Within scalar-relativistic PBE0, an isolated pair of neutral Mo and In atoms (lowest electronic state found, relative to the separate atoms) (remark: not checked against measurements) is found to have an energy relative to the separated atoms at R = 2.4 Å of -0.208 eV and an energy relative to the separated atoms at R = 2.6 Å of -0.778 eV.